(001)-oriented Sr₂RhF₇ surface (P2₁/c), top layer Sr, then F, F and F, from the bulk band edges | HSE06 | electron affinity 2.1 eV
CdGa₄Sb₄Se (R3m), Sb monovacancy (V_Sb), Wyckoff position 3a (0, 0, 0.95) | r²SCAN+rVV10 with HSE06 band edges (remark: further charges may be stable) | unpaired electrons (charge 0) 1 | unpaired electrons (charge -1) 0.00 | unpaired electrons (charge -2) 1
(111)-oriented MgCu2-type CaAl₂ surface, top layer half a plane of Al, then Ca | r2SCAN | outer atoms move out from slab middle (Al) -0.19 Å
(100)-oriented BaSi₂O₄(OH)₂·2H₂O surface (P2₁/c), top layer H (out of OH), then half a plane of O₂H₂, H, O (out of OH) and O | r2SCAN | surface energy 0.4 J/m2
(213)-oriented Nd₁₀Au₃As₈O₁₀ surface (I4/m), top layer As, then Au and, on the other side, top layer As, then 5 O | r2SCAN | mean surface energy 0.85 J/m² | mean tensile surface stress averaged over directions 1.5 N/m
In₆WO₁₂ (R3̄), W-on-In antisite defect (W_In) | r²SCAN with HSE06 band edges (remark: further charges may be stable) | unpaired electrons (charge +3) 0.00 | unpaired electrons (charge +2) 1
(010)-oriented La₂Rh₅B₄ surface (Fmmm), top layer half a plane of La₂Rh, then 2 B | r2SCAN | surface energy 1.6 J/m2
(100)-oriented Ba₄Au₃Si₂₀ surface (Pm3̄n), top layer Ba₃Au₂Si₄, then 2 Si | r2SCAN | work function 3.2 eV